compound & system & functional & remark & result \\
\hline
reaction Ni(EtCp)* + H* → Ni* + EtCpH* on Al-terminated Ni2Al3(10-11) & EtCpH: 1-ethylcyclopentadiene & harmonic transition-state theory on optB88-vdW//rev-vdW-DF2 & the same calculation in rev-vdW-DF2 missed its lab check on barriers; the surface itself rearranges; the saddle is only one stage's, and another may be higher; a lower minimum than the products' lies just after the saddle; DFT didn't follow the whole path & log10 of the reverse reaction rate per site in s⁻¹ at unit coverages and 300 °C -2.8 \\
decomposition of SiH2I2* to SiH2I* + I* over silicon-terminated tetragonal WSi2(112) with preadsorbed oxygen (12.9 atoms/nm²) & A = 1.24 nm² & harmonic transition-state theory on RPBE//rev-vdW-DF2 & the surface itself rearranges; may include a further rebuilding of the surface; only an estimate, as no saddle converged & log10 of the reverse reaction rate per site in s⁻¹ at unit coverages and 300 °C -0.4; log10 of the probability of reaction per impinging gas molecule at 300 °C, provided the layer does not block it -22.7 \\